Computed values

According to r2SCAN-D4//ωB97X-D3(BJ), the gas-phase dissociative electron attachment e⁻ + TeCl(OiPr) → TeCl⁻ + OiPr (remark: not checked against measurements) has a thermochemical onset at 0 K of -0.08 eV. At the r2SCAN-D4//ωB97X-D3(BJ) level, the gas-phase ion-pair formation e⁻ + GaMe3(CO) → GaMe3⁻ + CO⁺ + e⁻ (remark: not checked against measurements) shows a thermochemical onset at 0 K of 14.08 eV. At the PBE0-D3(BJ)//ωB97X-D3(BJ) level, the gas-phase dissociative electron attachment e⁻ + PH(OH) → P(OH) + H⁻ (remark: not checked against measurements) shows a thermochemical onset at 0 K of 2.45 eV. According to ωB97M-V//ωB97X-D3(BJ), the gas-phase dissociative electron attachment e⁻ + PH2(OiPr) → PH2 + OiPr⁻ (remark: not checked against measurements) has a thermochemical onset at 0 K of 1.71 eV. At the r2SCAN-D4//ωB97X-D3(BJ) level, dissociative electron capture by gaseous TiHF3 to give TiF3 + H⁻ (remark: not checked against measurements) shows a thermochemical onset at 0 K of 1.84 eV. At the PBE0-D3(BJ)//ωB97X-D3(BJ) level, the gas-phase dissociative ionization e⁻ + AlCl2(NHMe) → AlCl(NHMe) + Cl⁺ + 2 e⁻ (remark: not checked against measurements) shows a thermochemical onset at 0 K of 17.93 eV. At the B2GP-PLYP-D3(BJ)//ωB97X-D3(BJ) level, the gas-phase dissociative electron attachment e⁻ + SiMe3(NMe2) → SiMe3 + NMe2⁻ (remark: not checked against measurements) shows a thermochemical onset at 0 K of 3.58 eV. According to PBE0-D3(BJ)//ωB97X-D3(BJ), dissociative attachment of a free electron to an isolated CoH molecule to form Co⁻ and H (remark: not checked against measurements; the double hybrid and the other functionals disagree) has a thermochemical onset at 0 K of 1.63 eV. According to ωB97M-V//ωB97X-D3(BJ), the gas-phase ion-pair formation e⁻ + SnCl2(C2H4) → SnCl(C2H4)⁺ + Cl⁻ + e⁻ (remark: not checked against measurements) has a thermochemical onset at 0 K of 6.93 eV. According to r2SCAN-D4//ωB97X-D3(BJ), the gas-phase dissociative ionization e⁻ + GeMe3(NSi2H6) → GeMe3 + NSi2H6⁺ (rearranged) + 2 e⁻ (remark: not checked against measurements) has a thermochemical onset at 0 K of 9.90 eV. According to CCSD(T)//ωB97X-D3(BJ), the gas-phase dissociative electron attachment e⁻ + InCpMe → InMe⁻ + Cp (remark: not checked against measurements) has a thermochemical onset at 0 K of 1.04 eV. According to CCSD(T)//ωB97X-D3(BJ), the gas-phase dissociative ionization e⁻ + AlH(OH2) → AlH⁺ + H2O + 2 e⁻ (remark: not checked against measurements; a structure keeps a stray imaginary mode) has a thermochemical onset at 0 K of 8.65 eV. At the CCSD(T)//ωB97X-D3(BJ) level, the gas-phase dissociative ionization e⁻ + InFCl2 → InCl2 + F⁺ + 2 e⁻ (remark: not checked against measurements) shows a thermochemical onset at 0 K of 21.87 eV. According to PBE0-D3(BJ)//ωB97X-D3(BJ), the gas-phase ion-pair formation e⁻ + Hf(EtCp)(NMe2) → Hf(NMe2)⁺ + EtCp⁻ + e⁻ (remark: not checked against measurements) has a thermochemical onset at 0 K of 8.40 eV. At the CCSD(T)//ωB97X-D3(BJ) level, the gas-phase dissociative ionization e⁻ + BH(OEt) → BH⁺ + OEt + 2 e⁻ (remark: not checked against measurements; a structure keeps a stray imaginary mode) shows a thermochemical onset at 0 K of 14.77 eV. At the PBE0-D3(BJ)//ωB97X-D3(BJ) level, the gas-phase dissociative electron attachment e⁻ + HfF4(NCMe) → HfF4⁻ + MeCN (NCMe: acetonitrile) (remark: not checked against measurements) shows a thermochemical onset at 0 K of 0.37 eV. At the ωB97M-V//ωB97X-D3(BJ) level, the gas-phase dissociative electron attachment e⁻ + ZnMe(NiPr2) → ZnMe⁻ + NiPr2 (remark: not checked against measurements) shows a thermochemical onset at 0 K of 2.30 eV. According to B2GP-PLYP-D3(BJ)//ωB97X-D3(BJ), the gas-phase dissociative ionization e⁻ + GeCl2(NMe2)2 → GeCl(NMe2)2 + Cl⁺ + 2 e⁻ (remark: not checked against measurements) has a thermochemical onset at 0 K of 16.94 eV. According to CCSD(T)//ωB97X-D3(BJ), the gas-phase electron-impact dissociative ionization GeF(NH2)3 + e⁻ → NH2⁺ + GeF(NH2)2 + 2e⁻ (remark: not checked against measurements) has a thermochemical onset at 0 K of 15.02 eV. At the PBE0-D3(BJ)//ωB97X-D3(BJ) level, the gas-phase dissociative electron attachment e⁻ + Si(iPr)Cl3 → Si(iPr)Cl2⁻ + Cl (remark: not checked against measurements) shows a thermochemical onset at 0 K of 2.59 eV. According to r2SCAN-D4//ωB97X-D3(BJ), the polar dissociation of an isolated FeI(CO) molecule to FeI⁻ and CO⁺ by electron impact (remark: not checked against measurements) has a thermochemical onset at 0 K of 14.23 eV. At the CCSD(T)//ωB97X-D3(BJ) level, the reaction OCH3(g) + e⁻ → HCHO⁺(g) + H⁻(g) + e⁻ (parent molecule: methoxy radical) (remark: not checked against measurements) shows a thermochemical onset at 0 K of 10.98 eV. At the B2GP-PLYP-D3(BJ)//ωB97X-D3(BJ) level, the gas-phase dissociative ionization e⁻ + Sb(SH)2 → Sb(SH)⁺ + SH + 2 e⁻ (remark: not checked against measurements) shows a thermochemical onset at 0 K of 10.24 eV. At the B2GP-PLYP-D3(BJ)//ωB97X-D3(BJ) level, dissociative electron attachment to gas-phase TeO2(OH) forming OH⁻ and TeO2 (remark: not checked against measurements) shows a thermochemical onset at 0 K of -0.46 eV. At the B2GP-PLYP-D3(BJ)//ωB97X-D3(BJ) level, the reaction SiH2ClBr(g) + e⁻ → SiH2Cl⁺(g) + Br⁻(g) + e⁻ (remark: not checked against measurements) shows a thermochemical onset at 0 K of 8.51 eV. At the CCSD(T)//ωB97X-D3(BJ) level, the gas-phase dissociative ionization e⁻ + AlMeBr2 → AlMeBr⁺ + Br + 2 e⁻ (remark: not checked against measurements) shows a thermochemical onset at 0 K of 11.23 eV. At the PBE0-D3(BJ)//ωB97X-D3(BJ) level, the gas-phase ion-pair formation e⁻ + Zn(CH2Ph)Cl → ZnCl⁻ + CH2Ph⁺ + e⁻ (remark: not checked against measurements) shows a thermochemical onset at 0 K of 7.73 eV. At the r2SCAN-D4//ωB97X-D3(BJ) level, the gas-phase dissociative ionization e⁻ + IrCp(C4H6) → Ir(C4H6)⁺ + Cp + 2 e⁻ (ligand: butadiene) (remark: not checked against measurements) shows a thermochemical onset at 0 K of 11.64 eV. At the ωB97M-V//ωB97X-D3(BJ) level, the gas-phase dissociative electron attachment e⁻ + SiClBr2I → SiBr2I + Cl⁻ (remark: not checked against measurements) shows a thermochemical onset at 0 K of 0.91 eV. According to CCSD(T)//ωB97X-D3(BJ), dissociative electron attachment to gas-phase VO(OH) forming OH⁻ and VO (remark: not checked against measurements; some of this molecule's thresholds have a large triples correction) has a thermochemical onset at 0 K of 2.78 eV. According to CCSD(T)//ωB97X-D3(BJ), the gas-phase dissociative electron attachment e⁻ + AlMe(O2CH) → Al(O2CH)⁻ (rearranged) + CH3 (remark: not checked against measurements) has a thermochemical onset at 0 K of 1.71 eV. According to ωB97M-V//ωB97X-D3(BJ), the gas-phase dissociative ionization e⁻ + InMe(OEt) → InMe⁺ + OEt + 2 e⁻ (remark: not checked against measurements; a structure keeps a stray imaginary mode) has a thermochemical onset at 0 K of 9.18 eV.